1. (001)-oriented alpha-cristobalite beryllium fluoride surface (P41212), 5.0 Å film: v2-sregTM ionization potential 9.5 eV
2. SnSSe (C2/c), nanosheet, 2 layers: r²SCAN+rVV10 ionization potential 6.6 eV
3. (110)-oriented SrAuAs surface (I41md), 4.6 Å film: HSE ionization potential 3.8 eV
4. Fr2Na3I5 (C2/m), (010) surface, 7.4 Å film: r²SCAN ionization potential 5.4 eV
5. (010)-oriented Y3Sc2InN6 surface (Cmmm), 14.2 Å film: r²SCAN ionization potential 3.5 eV
6. HfPt4S2Se8 (Cm), nanosheet, 2 layers: DFT-LDA (remark: doubtful) ionization potential 5.5 eV
7. ZrMoSe4, sheet: HSE ionization potential 6.3 eV
8. SrGeF, (11-20)-oriented slab, about 8 Å thick (on the ordered crystal's own axes), with Pb for the outermost Ge: GGA-PBEsol ionization potential 3.5 eV
9. (010)-oriented Hg3ZnS4 surface (Cm), 8.1 Å film: GGA-PBEsol ionization potential 5.7 eV
10. N2S3Cl2 (P21), sheet, 2 layers: TASK (remark: doubtful) ionization potential 6.3 eV
11. (010)-oriented CsBeBr3 surface (Cmc21), 7.1 Å film: r²SCAN ionization potential 6.6 eV
12. GaAl2PSb2 (Imm2), (100) surface, 10.5 Å film: vdW-DF2 ionization potential 5.1 eV
13. (11-20)-oriented BaMoSbO6 surface (P312), 5.4 Å film: HSE ionization potential 5.7 eV
14. (100)-oriented Pb2SSe surface (Pmn21), 6.4 Å film: GGA-PBEsol ionization potential 4.5 eV
15. (100)-oriented Mg2HgZnSe4 surface (I-42m), 5.9 Å film: HSE ionization potential 6.3 eV
16. 2H-MoSSe (P63mc), nanosheet, 3 layers: DFT-LDA (remark: doubtful) ionization potential 6.1 eV
17. (100)-oriented Cs2TiBr5I surface (I4mm), 11.5 Å film: HSE ionization potential 6.7 eV
18. (010)-oriented SrSn2Te3 surface (Immm), 9.6 Å film: HSEsol ionization potential 4.5 eV
19. Nb3SBr7 (P3m1), sheet, 1 layer: rVV10 (remark: doubtful) ionization potential 6.0 eV
20. Rb2MgHF3, (100)-oriented slab, about 10 Å thick ({100} on the underlying tetragonal axes): HSE ionization potential 5.4 eV
21. (010)-oriented Hg2Zn3S2Te3 surface (Imm2), 8.5 Å film: MS0 ionization potential 4.8 eV
22. (110)-oriented chalcopyrite silver indium selenide surface, 6.4 Å film: WC ionization potential 5.7 eV
23. tin(II) monofluorophosphate (P21/c), nanosheet, 1 layer: HSE ionization potential 7.3 eV
24. (11-20)-oriented RbHgBiBr6 surface (P312), 3.7 Å film: DFT-LDA ionization potential 6.3 eV